{"formula": "Mg2ZnCdPt2O8", "sg": "Imm2", "case": "+0.5% uniaxial strain along [010]", "xc": "DFT (PBEsol)", "remark": "doubtful", "orientationally averaged electronic relative permittivity ε_r,∞": 5.392, "isotropically averaged refractive index n(λ → ∞)": 2.322}